crystal, symmetry, functional, theoretical optical absorption onset relative to Eg [eV], threshold energy for direct absorption of 10 per micrometer [eV], "linear absorption coefficient (direct transitions, 589 nm) [per μm]", ideal PCE at 0.5 μm absorber thickness (direct transitions only) [%]
Na2SeS, P-6m2, r2SCAN shifted to the HSE06 gap, 0.02, 3.20, 2.9, 25.8